Computed values

Formula; System; Method; ⁶⁷Zn quadrupolar coupling constant C_Q [MHz]; N↑ − N↓ in the atom's Voronoi cell [electrons]
ZnO; point defect Cu_Zn, charge +1, spin 1, about C1 symmetry, nucleus: Zn with 4 O at 1.95 to 2.04 Å, 3.21 Å from the atom with the most spin, mean of 3 alike; r2SCAN on HSE06 geometries; 10.1; 0.006